Computed values

r²SCAN run on β-NiMn, Cd replacing Mn, 1/16 substitution finished: DOS within ~0.4 eV of EF = 0.462 states/eV per atom, spin polarization P close to the Fermi level = -33.47 %, net spin magnetic moment per cell = 71.99 Bohr magnetons, largest single-site spin moment (m_max) = 3.882 Bohr magnetons
optB88-vdW run on Ta2Nb4C3 (No. 8), Mo replacing Nb (site 4 of 4), 1/12 substitution finished: DOS within ~0.4 eV of EF = 0.434 states/eV per atom
optB88-vdW run on ZrNbTe4 (P-3m1), neutral Te-on-Nb antisite, 24-atom cell finished: DOS within ~0.4 eV of EF = 0.535 states/eV per atom
r2SCAN+SOC run on Sr2PdNiAs4 (No. 6), Pt replacing Pd, 1/4 substitution finished: DOS within ~0.4 eV of EF = 0.383 states/eV per atom